Q: What does PBE give for hafnium ruthenium boride (HfRuB) [P-62m, no. 189]?
A: The DOS within ~0.2 eV of EF is 0.248 states/eV per atom.

Task: estimate the LDA result for ordered W0.5Mo0.5S2 [P-6m2, no. 187] (+2% biaxial strain in the (0001) plane).
Answer: lowest zone-center optical phonon frequency (negative if imaginary) 30.82 cm-1